Simulation summary

At the PET-MAD-S 1.6 (machine-learned potential) level, wurtzite boron nitride (remark: doubtful: it includes the strain energy of another functional's geometry) shows an energy relative to the P-6m2 structure of 72.22 meV/atom.
According to GGA-PBEsol, rhombohedral TiTa intermetallic (R-3m) (remark: doubtful: it includes the strain energy of another functional's geometry) has an energy relative to the P-6m2 structure of -8.12 meV/atom.
According to MEAM (force field), rhombohedral TiCo intermetallic (R-3m) (remark: doubtful: it relaxed to a cell whose proportions differ from the given one's by over 8%) has an energy relative to the P-6m2 structure of 39.11 meV/atom.